DFT results

- threefold-coordinated Si atom bonded to two Si and one O, close to the HfO₂/Si(001) interface, 0.6 Å into the Si from interface 2, the lower (001) face of Si against HfO2, total charge 0, reaction: Si-H + H′2 → Si-H′ + HH′: HSE06 (remark: one path at one site in one model; the reactants have a lower arrangement; this method missed its lab check) energy of the initial state with respect to a lone neutral passivated site and a free H₂ molecule 0.51 eV
- dangling bond on a silicon atom with two Si and one O nearest neighbors, in the vicinity of the interface of the Si(001)/SiO₂/HfO₂ stack, 0.6 Å into the Si from interface 1, the upper (001) face of Si against SiO2, total charge 0, reaction: Si-H + H′2 → Si-H′ + HH′: HISS (remark: one path at one site in one model; the same calculation in HSE06 missed its lab check) energy of the initial state with respect to a lone neutral passivated site and a free H₂ molecule 0.54 eV, energy of the reaction end point, taking the isolated charge-neutral passivated site plus H₂(g) as zero 0.12 eV
- Ga dangling bond back-bonded to three N atoms near the Al₂O₃/Al₀.₂₅Ga₀.₇₅N(0001) interface, 0.9 Å into the Al0.25Ga0.75N from interface 1, the Ga face, (0001), of Al0.25Ga0.75N against Al2O3, total charge 0, reaction: Ga-H + H′2 → Ga-H′ + HH′: HSE06 (remark: one path at one site in one model; not checked against measurements) energy of the initial state with respect to a lone neutral passivated site and a free H₂ molecule 0.94 eV, transition-state energy relative to the isolated neutral passivated site and gas-phase H₂ 2.06 eV, energy of the reaction end point, taking the isolated charge-neutral passivated site plus H₂(g) as zero 0.59 eV
- near-interface Ga dangling bond backed by three N, SiO₂ on the polar faces of GaN, 0.7 Å into the GaN from interface 1, the Ga face, (0001), of GaN against SiO2, total charge 0, reaction: Ga-H + H′2 → Ga-H′ + HH′: RPBE (remark: one path at one site in one model; an end point may not be fully relaxed; not checked against measurements) energy of the initial state with respect to a lone neutral passivated site and a free H₂ molecule 0.85 eV
- near-interface Ga dangling bond backed by three N, Si₃N₄ on the polar faces of Al₀.₂₅Ga₀.₇₅N, 0.6 Å into the Al0.25Ga0.75N from interface 1, the metal face, (0001), of Al0.25Ga0.75N against Si3N4, total charge 0, reaction: Ga-H + H′2 → Ga-H′ + HH′: HSE06 (remark: one path at one site in one model; the bonds that change differ from those named; not checked against measurements) energy of the initial state with respect to a lone neutral passivated site and a free H₂ molecule 0.85 eV, transition-state energy relative to the isolated neutral passivated site and gas-phase H₂ 1.77 eV, energy of the reaction end point, taking the isolated charge-neutral passivated site plus H₂(g) as zero 0.85 eV
- a Si dangling bond (backed by two N and one O) near the interface of Si2N2O on Si(001), 3.4 Å into the amorphous Si2N2O from interface 2, total charge 0, reaction: Si-H + H′2 → Si-H′ + HH′: RPBE (remark: one path at one site in one model; not checked against measurements) energy of the initial state with respect to a lone neutral passivated site and a free H₂ molecule 0.66 eV, transition-state energy relative to the isolated neutral passivated site and gas-phase H₂ 2.94 eV, energy of the reaction end point, taking the isolated charge-neutral passivated site plus H₂(g) as zero 0.66 eV
- a C dangling bond (backed by three Si) near the interface of SiO2 on the polar faces of 4H-SiC, 0.8 Å into the 4H-SiC from interface 2, the C face, (000-1), of 4H-SiC against SiO2, total charge 0, reaction: C-H + H′2 → C-H′ + HH′: HISS (remark: one path at one site in one model; the same calculation in HSE06 missed its lab check) energy of the initial state with respect to a lone neutral passivated site and a free H₂ molecule 0.02 eV, transition-state energy relative to the isolated neutral passivated site and gas-phase H₂ 3.55 eV, energy of the reaction end point, taking the isolated charge-neutral passivated site plus H₂(g) as zero 0.02 eV
- N dangling bond (backed by two Si and one Ga) near the interface of Si₃N₄ on the polar faces of GaN, 1.5 Å into the amorphous Si3N4 from interface 1, the Ga face, (0001), of GaN against Si3N4, total charge 0, reaction: N-H + H′2 → N-H′ + HH′: r2SCAN+rVV10 (remark: one path at one site in one model; not checked against measurements) energy of the initial state with respect to a lone neutral passivated site and a free H₂ molecule 0.70 eV, transition-state energy relative to the isolated neutral passivated site and gas-phase H₂ 2.15 eV, energy of the reaction end point, taking the isolated charge-neutral passivated site plus H₂(g) as zero 0.70 eV
- Si-O• defect near the SiO₂/Si(001) interface in interface model 2, 3.4 Å into the amorphous SiO2 from interface 2, total charge 0, reaction: O-H + H′2 → O-H′ + HH′: RPBE (remark: one path at one site in one model; the same calculation in HSE06 missed its lab check) energy of the initial state with respect to a lone neutral passivated site and a free H₂ molecule 0.72 eV, transition-state energy relative to the isolated neutral passivated site and gas-phase H₂ 3.16 eV, energy of the reaction end point, taking the isolated charge-neutral passivated site plus H₂(g) as zero 0.68 eV
- dangling bond on a silicon atom with two nitrogen and one oxygen nearest neighbors, in the vicinity of the Si₄O₅N₂/Si(001) interface, 4.1 Å into the amorphous Si4O5N2 from interface 1, total charge 0, reaction: Si-H + H′2 → Si-H′ + HH′: r²SCAN (remark: one path at one site in one model; not checked against measurements) energy of the initial state with respect to a lone neutral passivated site and a free H₂ molecule 0.06 eV, transition-state energy relative to the isolated neutral passivated site and gas-phase H₂ 1.97 eV, energy of the reaction end point, taking the isolated charge-neutral passivated site plus H₂(g) as zero -1.04 eV
- an O dangling bond (backed by three Hf) near the interface of amorphous HfO2 on monolayer WS2, 1.4 Å into the amorphous HfO2 from interface 2, total charge 0, reaction: O-H + H′2 → O-H′ + HH′: RPBE (remark: one path at one site in one model; not checked against measurements) energy of the initial state with respect to a lone neutral passivated site and a free H₂ molecule 0.87 eV, energy of the reaction end point, taking the isolated charge-neutral passivated site plus H₂(g) as zero 0.87 eV
- three-Ga-backed N dangling-bond trap near the Al₂O₃-on-GaN(0001) interface, 1.1 Å into the GaN from interface 2, the N face, (000-1), of GaN against Al2O3, total charge 0, reaction: N-H + H′2 → N-H′ + HH′: HISS (remark: one path at one site in one model; not checked against measurements) energy of the initial state with respect to a lone neutral passivated site and a free H₂ molecule 0.90 eV, transition-state energy relative to the isolated neutral passivated site and gas-phase H₂ 2.92 eV, energy of the reaction end point, taking the isolated charge-neutral passivated site plus H₂(g) as zero 0.90 eV
- Si dangling bond (back-bonded to two Ge and one O) near the HfO₂/SiO₂/Si₀.₇₅Ge₀.₂₅(001) interface with Si₀.₇₅Ge₀.₂₅ strained to Si, 0.4 Å into the Si0.75Ge0.25 from interface 4, the lower (001) face of Si0.75Ge0.25 against SiO2, total charge 0, reaction: Si-H + H′2 → Si-H′ + HH′: r²SCAN (remark: one path at one site in one model; the reactants have a lower arrangement; the same calculation in HSE06 missed its lab check) energy of the initial state with respect to a lone neutral passivated site and a free H₂ molecule 0.51 eV
- O dangling bond (backed by one Si) near the interface of SiO2 on Si0.75Ge0.25(001) strained to Si, 5.3 Å into the amorphous SiO2 from interface 1, total charge 0, reaction: O-H + H′2 → O-H′ + HH′: r²SCAN (remark: one path at one site in one model; the reactants have a lower arrangement; the same calculation in HSE06 missed its lab check) energy of the initial state with respect to a lone neutral passivated site and a free H₂ molecule 0.14 eV
- threefold-coordinated Ga with a dangling bond, bonded to two As and one O, near the interface of Al₂O₃ on the Ga-terminated GaAs(001) surface, 0.8 Å into the GaAs from interface 1, the upper cation-terminated (001) face of GaAs against Al2O3, total charge 0, reaction: Ga-H + H′2 → Ga-H′ + HH′: r²SCAN (remark: one path at one site in one model; the start was held apart, and is no minimum; not checked against measurements) energy of the initial state with respect to a lone neutral passivated site and a free H₂ molecule 1.67 eV